Simulation summary

NaY(PO4)F (space group C2/m), O vacancy, site 4i at 0.24 0 0.99; r2SCAN with HSE06 band edges; transition level above valence band (+2/0): 3.21 eV; transition level below conduction band (+2/0): 4.31 eV; transition level above valence band (0/-2): 6.74 eV; transition level below conduction band (0/-2): 0.78 eV
InAlO3 (space group P6_3/mmc, no. 194), Mg dopant on an Al site; r2SCAN with HSE06 band edges (remark: further charges may be stable); transition level above valence band (0/-1): 1.41 eV; transition level below conduction band (0/-1): 2.65 eV